Simulation summary

CdCu2GeS3Se (Cm) / LDA / E_f -0.48 eV per atom
NSc2VZn (P4/mmm) / PET-OMat-S (machine-learned potential) / E_f -0.84 eV per atom
KSrNb2O6 (P4/mmm) / SevenNet-0 (machine-learned potential) / E_f -2.67 eV per atom
Hf3NZr (Pm-3m) / PBEsol / E_f -0.77 eV per atom
GeRb2Se4Zn (I-42m) / optB86b-vdW / E_f -0.84 eV per atom
CdNaRbSe2 (I-4m2) / TPSS (remark: doubtful: it includes the strain energy of another functional's geometry) / E_f -0.97 eV per atom
InNi6Ta (P4/mmm) / r2SCAN / E_f -0.24 eV per atom
Au2InSnSr (Imm2) / HSE06 / E_f -0.48 eV per atom
ordered Tl2Sb0.5As0.5Bi (I-4) / WC / E_f 0.23 eV per atom
ordered In0.4Ga0.2Al0.4As (Imm2) / PET-MAD-S 1.6+D3(BJ) (machine-learned potential) / E_f -0.46 eV per atom
S2Se2SnW (Cm) / HSE06 (remark: doubtful: it includes the strain energy of another functional's geometry) / E_f -0.23 eV per atom
CHf3N2 (I4/mmm) / MS0 / E_f -1.56 eV per atom
Al6Ga2Ni (P-62m) / HSE06 / E_f -0.19 eV per atom
Au2F6Ti (P-31m) / HSE06 (remark: doubtful: it relaxed to a cell whose proportions differ from the given one's by over 8%) / E_f -2.11 eV per atom
AgAuCl6SnSr (R3) / MACE-MPA-0 (machine-learned potential) / E_f -1.23 eV per atom
In7NP6 (R3m) / PBEsol / E_f -0.10 eV per atom
Ga6PAs4Sb (P3m1) / HSE06 / E_f -0.40 eV per atom
K3Lu3Se2S4 (C2/m) / r2SCAN+D3(BJ) / E_f -2.12 eV per atom
InKMgSr (F-43m) / BEEF-vdW / E_f 0.00 eV per atom
Pb4SSe3 (R-3m) / HSE06 / E_f -0.60 eV per atom
AgMgRbTe2 (I-4m2) / PET-OMat-S (machine-learned potential) / E_f -0.78 eV per atom
B8NbV (C2/m) / RPA@r2SCAN / E_f -0.14 eV per atom
S2Se2SnZr (Pm) / BEEF-vdW / E_f -0.88 eV per atom
ordered Mg0.2Cd0.2Hg0.6Se (R3m) / r2SCAN / E_f -0.59 eV per atom